Simulation summary

| formula | symmetry | case | theory | result | measured |
|---|---|---|---|---|---|
| Ba2SiS4 | Ama2, no. 40 | at the lattice parameters of Sr2SiS4 | PBEsol | lowest optical phonon at the zone centre (negative if imaginary) 37.16 cm⁻¹ | - |
| Au2Ag3 | I4/mmm, no. 139 | at 3 gigapascals | r2SCAN | lowest optical phonon at the zone centre (negative if imaginary) 75.73 cm⁻¹ | - |
| LaY2Sn | P4/mmm | - | PBEsol | lowest optical phonon at the zone centre (negative if imaginary) 79.27 cm⁻¹ | - |
| HfSiO4 | I41/amd, no. 141 | uniaxial strain ε = +1.5% along [001] | PBEsol+SOC | lowest optical phonon at the zone centre (negative if imaginary) 139.6 cm⁻¹ | - |
| Mo3Ru2Cu | P4/mmm, no. 123 | - | PET-MAD-S 1.6 (machine-learned potential) | lowest optical phonon at the zone centre (negative if imaginary) 86.96 cm⁻¹ | - |
| Mg2CdSe2Te | Cmc21, no. 36 | uniaxially strained by -3% along [100], zero transverse strain | r2SCAN | lowest optical phonon at the zone centre (negative if imaginary) 38.56 cm⁻¹; mean electronic relative permittivity 5.173; long-wavelength refractive index (mean over directions) 2.275 | - |
| ZrSn3S7Se | P3m1, no. 156 | - | r2SCAN+D3(BJ) | lowest optical phonon at the zone centre (negative if imaginary) 18.13 cm⁻¹ | - |
| CuSnF6 | P-1, no. 2 | uniaxial strain ε = -1.5% along [010] | PBEsol | lowest optical phonon at the zone centre (negative if imaginary) 96.88 cm⁻¹ | - |
| ordered Mg0.4Cd0.6Se0.4Te0.6 | Imm2, no. 44 | at 8 gigapascals | PBEsol | lowest optical phonon at the zone centre (negative if imaginary) -26.13 cm⁻¹; mean electronic relative permittivity 6.950; long-wavelength refractive index (mean over directions) 2.636 | - |
| Al2Hf2O7 | C2/m | - | r2SCAN | lowest optical phonon at the zone centre (negative if imaginary) -82.58 cm⁻¹ | - |
| YRuIn5 | P4/mmm | - | HSE06 | lowest optical phonon at the zone centre (negative if imaginary) 72.27 cm⁻¹ | - |
| ScMoSnN | P-3m1, no. 164 | - | HSE06 | lowest optical phonon at the zone centre (negative if imaginary) 70.69 cm⁻¹ | - |
| Li2TlAsI6 | R-3 | - | r2SCAN | lowest optical phonon at the zone centre (negative if imaginary) 30.49 cm⁻¹; mean electronic relative permittivity 5.280; long-wavelength refractive index (mean over directions) 2.298 | - |
| ordered HfSn0.5Si0.5O4 | Cmm2, no. 35 | - | PBEsol | lowest optical phonon at the zone centre (negative if imaginary) 64.16 cm⁻¹; mean electronic relative permittivity 4.572; long-wavelength refractive index (mean over directions) 2.138 | - |
| ScFBrI | R3m, no. 160 | - | BEEF-vdW | lowest optical phonon at the zone centre (negative if imaginary) 70.33 cm⁻¹ | - |
| brookite TiO2 | - | uniaxially strained by +1.6% along [001], zero transverse strain | r2SCAN | lowest optical phonon at the zone centre (negative if imaginary) 111.6 cm⁻¹; mean electronic relative permittivity 6.325; long-wavelength refractive index (mean over directions) 2.515 | unstrained TiO2 (brookite, Pbca): refractive index 2.59; unstrained TiO2 (rutile, P42/mnm): electronic permittivity 7.37 (weighted mean over directions) |
| SrAl2Y | Fm-3m | - | PBEsol | lowest optical phonon at the zone centre (negative if imaginary) 141.5 cm⁻¹; electrons' mean free path at 300 K 4.605 nm | - |
| Sr2TeBr2 | R-3m | - | LDA | lowest optical phonon at the zone centre (negative if imaginary) 56.76 cm⁻¹; mean electronic relative permittivity 4.280; long-wavelength refractive index (mean over directions) 2.069; birefringence (extraordinary less ordinary index) -0.167 | - |
| BeCdO2 | P-4m2, no. 115 | - | r2SCAN | lowest optical phonon at the zone centre (negative if imaginary) 165.8 cm⁻¹; mean electronic relative permittivity 4.463; long-wavelength refractive index (mean over directions) 2.113 | - |
| RbAgCaH4 | I4mm, no. 107 | at the lattice parameters of RbKCaH4 | r2SCAN | lowest optical phonon at the zone centre (negative if imaginary) -419.6 cm⁻¹; mean electronic relative permittivity 3.664; long-wavelength refractive index (mean over directions) 1.914; birefringence (extraordinary less ordinary index) -0.060 | - |
| V4GaGe | P4/mmm | +1% biaxial strain in the (001) plane | SevenNet-l3i5 (machine-learned potential) | lowest optical phonon at the zone centre (negative if imaginary) 105.4 cm⁻¹ | - |
| ordered GaP0.75Sb0.25 | R3m, no. 160 | - | PBEsol | lowest optical phonon at the zone centre (negative if imaginary) 43.74 cm⁻¹; mean lattice thermal conductivity at 300 K 20.52 W/(m K); lattice thermal conductivity across the c axis at 300 K 24.85 W/(m K); mean lattice thermal conductivity at 300 K with a single isotope of each element 21.25 W/(m K) | - |
| ZrVBi | I4/mmm, no. 139 | at the lattice parameters of ZrVSb | PBEsol | lowest optical phonon at the zone centre (negative if imaginary) 76.48 cm⁻¹ | - |
| CdSnS2 | C2/m | +2.4% biaxial strain in the (001) plane, other dimensions held | CHGNet 0.3.0 (machine-learned potential) | lowest optical phonon at the zone centre (negative if imaginary) -120.5 cm⁻¹ | - |